Formula	Symmetry	Case	Theory	Remark	Result	measured
S3 W1	Pm3̄m	P = 4 GPa	DFT-PBEsol	-	average DOS within approximately ±0.2 eV of the Fermi level 0.600 states/eV per atom; average Fermi velocity 5.754 10⁵ m/s; enthalpy difference with respect to the P6/mmm structure -18.90 meV atom⁻¹	-
Au2 Th1	P6/mmm	P = 3 GPa	DFT-r2SCAN	-	average DOS within approximately ±0.2 eV of the Fermi level 0.551 states/eV per atom; average Fermi velocity 5.290 10⁵ m/s	-
Si5C4Ge	Imm2	-2% uniaxial strain along [010]	DFT-r2SCAN	-	average DOS within approximately ±0.2 eV of the Fermi level 0.069 states/eV per atom; energy difference ΔE with respect to the unstrained lattice 5.123 meV atom⁻¹; tension-positive uniaxial stress -7.038 GPa	-
Sn2Si3C2Ge3	R3m	-	DFT (LDA)	-	average DOS within approximately ±0.2 eV of the Fermi level 0.131 states/eV per atom	-
S6 Ta2 W1	Cm	+2% biaxial strain parallel to (001), zero out-of-plane strain	DFT (LDA)	-	average DOS within approximately ±0.2 eV of the Fermi level 0.552 states/eV per atom	-
Au1 Zn3	Pm3̄m	with the lattice vectors of AuCu₃	rSCAN	doubtful	average DOS within approximately ±0.2 eV of the Fermi level 0.197 states/eV per atom	-
Mo	Im-3m	-	revTPSS	-	average DOS within approximately ±0.2 eV of the Fermi level 0.598 states/eV per atom; average Fermi velocity 8.071 10⁵ m/s; VRH shear modulus G 134.1 GPa; Hill Young's modulus E_H 347.7 GPa; C11 500.1 GPa; C12 176.4 GPa	shear modulus = 125.6 GPa (bcc, polycrystal, 293 K), Young's modulus = 330 GPa (bcc), C11 = 463.7 GPa (bcc, 298 K), C12 = 176 GPa (bcc)
FeNi2	Fd-3m	-	AM05	-	average DOS within approximately ±0.2 eV of the Fermi level 1.250 states/eV per atom; spin polarization near the Fermi level -67.43 %; largest local spin magnetic moment μ_spin 2.829 μ_B; energy relative to the Cmmm phase 189.7 meV atom⁻¹	-
ε-ZrH₂	I4/mmm	P = 4 GPa	DFT-r2SCAN	-	average DOS within approximately ±0.2 eV of the Fermi level 0.183 states/eV per atom	-
Mo2Re	Fmmm	+2% biaxial strain in the (001) plane, other dimensions held	LDA (VWN)	-	average DOS within approximately ±0.2 eV of the Fermi level 0.924 states/eV per atom; average Fermi velocity 6.244 10⁵ m/s	-
As2 Pd2 Sr1	I4/mmm	P = 4 GPa	DFT-r2SCAN	-	average DOS within approximately ±0.2 eV of the Fermi level 0.360 states/eV per atom	-
Pd1 Ti1 Zn2	Fm3̄m	-	revPBE	-	average DOS within approximately ±0.2 eV of the Fermi level 0.505 states/eV per atom; average Fermi velocity 3.125 10⁵ m/s	-
TaOTe	Cmmm	-	DFT-PBE	-	average DOS within approximately ±0.2 eV of the Fermi level 0.618 states/eV per atom	-
W2Ag	P-3m1	-	rSCAN	-	average DOS within approximately ±0.2 eV of the Fermi level 0.734 states/eV per atom; average Fermi velocity 4.352 10⁵ m/s	-
Ge1 Ni2 Pd2 Si3	Pm	-1% equibiaxial strain in (001)	DFT-PBE	-	average DOS within approximately ±0.2 eV of the Fermi level 0.349 states/eV per atom; energy difference ΔE with respect to the unstrained lattice 2.012 meV atom⁻¹; avg. in-plane stress (+ = tension) -2.174 GPa	-
Co1 Mn1	P6̄m2	uniaxial strain ∥ [0001]: -3%	DFT-PBEsol	-	average DOS within approximately ±0.2 eV of the Fermi level 1.236 states/eV per atom; average Fermi velocity 3.234 10⁵ m/s; energy difference ΔE with respect to the unstrained lattice 15.22 meV atom⁻¹; tension-positive uniaxial stress -16.41 GPa	-
Ag2 Al1 Li1	Fm3̄m	-	DFT-r2SCAN	-	average DOS within approximately ±0.2 eV of the Fermi level 0.259 states/eV per atom; average Fermi velocity 12.76 10⁵ m/s	-
Ni1 Pd2 Ru1 Si4	Pm	-	DFT-r2SCAN	-	average DOS within approximately ±0.2 eV of the Fermi level 0.238 states/eV per atom	-
Cd2 Pt1	Fm3̄m	-	MS2	-	average DOS within approximately ±0.2 eV of the Fermi level 0.309 states/eV per atom; average Fermi velocity 10.51 10⁵ m/s	-
Hf3TiB4	Cmmm	at 3 GPa	DFT-PBEsol	-	average DOS within approximately ±0.2 eV of the Fermi level 0.521 states/eV per atom	-
Ni4GeSi3	Pm	+2% uniaxial strain along [010], other dimensions held	DFT-PBEsol	-	average DOS within approximately ±0.2 eV of the Fermi level 0.271 states/eV per atom; energy difference ΔE with respect to the unstrained lattice 3.711 meV atom⁻¹; tension-positive uniaxial stress 4.912 GPa	-
Mo1 Ru6 W1	P6̄m2	uniaxial strain ∥ [0001]: +1%	DFT-PBE	-	average DOS within approximately ±0.2 eV of the Fermi level 1.059 states/eV per atom; energy difference ΔE with respect to the unstrained lattice 2.116 meV atom⁻¹; tension-positive uniaxial stress 4.934 GPa	-
epsilon-Ti2N	P42/mnm	-	revPBE+SOC	-	average DOS within approximately ±0.2 eV of the Fermi level 0.475 states/eV per atom	-
Co1 Ni2 Sn6	I4/mmm	-	WC+SOC	-	average DOS within approximately ±0.2 eV of the Fermi level 0.440 states/eV per atom	-
B1 YTe	-	-	PBEsol+SOC	-	average DOS within approximately ±0.2 eV of the Fermi level 0.589 states/eV per atom; average Fermi velocity 7.751 10⁵ m/s	-
C1 Si1 Sn1	C2/m	-	DFT-PBEsol	-	average DOS within approximately ±0.2 eV of the Fermi level 0.108 states/eV per atom	-
AlTaS4	Cmmm	+2% uniaxial strain along [100]	DFT-r2SCAN	-	average DOS within approximately ±0.2 eV of the Fermi level 0.144 states/eV per atom	-
Fe1 Pt3	Cmmm	-	LDA (VWN)	-	average DOS within approximately ±0.2 eV of the Fermi level 1.026 states/eV per atom; average Fermi velocity 3.718 10⁵ m/s; spin polarization near the Fermi level -33.86 %; largest local spin magnetic moment μ_spin 3.068 μ_B	Fe1 Pt3 (Pm-3m): ordered moment = 3.3 μB (for Fe)
Bi1 Cu1 H4	Cmmm	P = 1 GPa	DFT (LDA)	-	average DOS within approximately ±0.2 eV of the Fermi level 0.240 states/eV per atom	-
Sc2Ru3Ni3C2	P-4m2	-1% biaxial strain in the (001) plane	DFT-r2SCAN	-	average DOS within approximately ±0.2 eV of the Fermi level 0.608 states/eV per atom; energy difference ΔE with respect to the unstrained lattice 3.088 meV atom⁻¹; avg. in-plane stress (+ = tension) -4.073 GPa	-
Ga3 La1 Pd2	P6/mmm	-1.2% equibiaxial strain in (101̄0)	DFT-r2SCAN	-	average DOS within approximately ±0.2 eV of the Fermi level 0.388 states/eV per atom; energy difference ΔE with respect to the unstrained lattice 3.717 meV atom⁻¹; avg. in-plane stress (+ = tension) -2.663 GPa	-
Pd	Fm-3m	-	DFT-r2SCAN	-	average DOS within approximately ±0.2 eV of the Fermi level 2.077 states/eV per atom; average Fermi velocity 2.878 10⁵ m/s; VRH shear modulus G 42.58 GPa; Hill Young's modulus E_H 118.7 GPa; C11 216.8 GPa; C12 170.0 GPa	shear modulus = 43 GPa (polycrystal, coarse-grained, fully dense), Young's modulus = 124 GPa (fcc), C11 = 224.5 GPa (single crystal), C12 = 176.1 GPa (fcc)